Calculated properties

1. orthorhombic zirconium(IV) oxide (ZrO2) in Pca2_1, Si-for-O substitution, Wyckoff site 4a, x = 0.13, y = 0.43, z = 0.36: r2SCAN with HSE06 band edges (remark: further charges may be stable) number of unpaired electrons (q = +4) 0.00, number of unpaired electrons (q = +2) 0.00, number of unpaired electrons (q = +1) 1, number of unpaired electrons (q = 0) 0.00, number of unpaired electrons (q = -2) 0.00